Q: What does optB88-vdW//r²SCAN+rVV10 give for H2O adsorbed on a full inhibitor layer of CF3COOH (bound by CF3COOH + NH2* → C2O2F3* + NH3; 3.4 per nm²) on amorphous Si3N4 with surface densities of 4.3 NH2 and 4.3 NH per nm² (1.16 nm² of surface per supercell) (remark: r2SCAN+rVV10 missed its lab check on layers' densities and losses; one patch of a glass that a learned potential made; the slab has a lower form)?
A: The molecular E_ads, negative for exothermic adsorption is -0.64 eV.

Q: What does r²SCAN+rVV10 give for WF6 adsorbed on a full inhibitor layer of bis(dimethylamino)dimethylsilane (bound by SiMe2(NMe2)2 + H* → SiC4H12N* + C2H7N; 2.1 per nm²), less one molecule per cell, on amorphous SiO2 with 4.1 OH per nm² (1.45 nm² cell) (remark: not checked against measurements; one patch of a glass that a learned potential made; the reference layer relaxed to a lower form; the slab has a lower form)?
A: The molecular E_ads, negative for exothermic adsorption is -0.45 eV.

Q: What does r²SCAN+rVV10 give for tetrakis(dimethylamido)hafnium adsorbed on a full inhibitor layer of ethanethiol (bound by EtSH → C2H5S* + ½ H2; 6.3 per nm²), less one molecule per cell, on bare Ru(0001) slab (1.57 nm² of surface per supercell) (remark: not checked against measurements)?
A: The molecular E_ads, negative for exothermic adsorption is -0.66 eV.

Task: estimate the rev-vdW-DF2//r²SCAN+rVV10 result for AlCl3 adsorbed on a full inhibitor layer of aniline (bound by aniline → C6H6N* + ½ H2; 2.0 per nm²), less one molecule per cell, on bare W(110) slab (1.48 nm² of surface per supercell) (remark: not checked against measurements).
Answer: molecular E_ads, negative for exothermic adsorption -2.81 eV